formula	case	method	remark	thermodynamic charge-state transition energy (+1/0) from the valence band top of Si0.25Ge0.75 [eV]
Ge_2Si≡Ge• centre near the interface of SiO2 on relaxed Si0.25Ge0.75(001)	0.5 Å into the Si0.25Ge0.75 from interface 2	HISS	one site in one model; one charge is only metastable; the same calculation in HSE06 failed its lab check on Si and SiC	-0.32